We ran r²SCAN on In4Se3S (P63/mmc) and found that its r2SCAN high-frequency relative permittivity is 6.83.
When NbTa3C4 (P-6m2) is calculated with r²SCAN, the volumetric mass density is 12.77 g/cm3, the E_compound − E_competing phases is 5 meV per atom, the cohesive energy per atom is 8.28 eV/atom and the density of states at the Fermi energy is 0.17 per eV per atom.